First-principles data

Ga2Al4PNAs4 in Cm, no. 8 was studied in DFT (r2SCAN), where its mean interatomic distance between nitrogen and its 2 nearest neighbouring atoms equals 1.931 Å and its mean interatomic distance between phosphorus and its 2 nearest neighbouring atoms equals 2.311 Å.